Computed values

Co₄Cr₃N₂ (#194) was studied in GGA-PBE, where its site magnetic moment (max.) equals 1.72 μ_B, its spontaneous magnetization equals 0.68 T, its Fermi-level spin polarization magnitude equals 2 % and its ferromagnetic stabilization energy relative to the lowest competing magnetic order equals 1 meV per magnetic atom. BiLaO₃ (#11) was studied in HSE, where its calculated band gap Eg equals 4.01 eV. Within GGA-PBE, PtPdSi (#119) is found to have a density of 11.62 g/cm3, an atomisation energy per atom of 5.29 eV/atom and a DOS at EF of 0.33 per eV per atom. Within HSE, PdICl (Pca21) is found to have a calculated smallest direct gap of 1.68 eV. SnPt₂Sc₂ (#156) was studied in r²SCAN, where its density equals 9.94 g/cm3, its E_hull (compound itself excluded from the hull) equals 62 meV per atom and its atomisation energy per atom equals 5.67 eV/atom. Within GGA-PBE, Ga₃NbZr₄ (#140) is found to have a bulk modulus B of 119 GPa. Co₂Ta₃B₅ (#12) was studied in GGA-PBE, where its formation energy from the elements equals -0.66 eV/atom. Within r2SCAN with independent particles and G0W0's gap, rubidium metazirconate (#36) (gap: G0W0, wavelength: 589, thickness: 500) is found to have a difference in optical absorption threshold between polarizations of 0.69 eV, an optical absorption coefficient α at 589 nm of 0.00 per μm, a high-frequency dielectric constant ε∞ in the independent-particle approximation of 2.96 and an Abbe no. of 51.0. Within r²SCAN, Cr₂GaRbO₈ (#12) is found to have an average volume per atom of 15.6 A^3/atom. AuCsTeS₂ (#15) was studied in HSE, where its calculated band gap Eg equals 2.12 eV. Within HSE06 with spin-orbit coupling, cubic ZnIn2S4 (Fd-3m) is found to have a HSE06 direct–fundamental gap difference including SOC of 0.10 eV and a HSE06 energy gap without minus with spin-orbit interaction of 0.00 eV. Within r²SCAN, lead bromide fluoride (#129) is found to have a shear modulus G of 17 GPa and an E of 45 GPa. PbFCl-type calcium fluoride bromide was studied in GGA-PBE, where its formation energy from the elements equals -2.99 eV/atom. Within r2SCAN+rVV10, ZrCo₂Se₂I₄ (#164) is found to have a formation energy from the elements of -0.67 eV/atom. cobalt(III) oxyfluoride (#31) was studied in r2SCANh, where its formation energy from the elements equals -1.80 eV/atom. MnHoC₂ (#38) was studied in r²SCAN, where its formation energy from the elements equals -0.38 eV/atom.